First-principles data

| Compound | Space group | System | Theory | DOS within ~0.2 eV of EF [states/eV per atom] |
|---|---|---|---|---|
| MoRh6Sn | P4/mmm | +2% biaxial strain in the (001) plane | DFT (LDA) | 0.704 |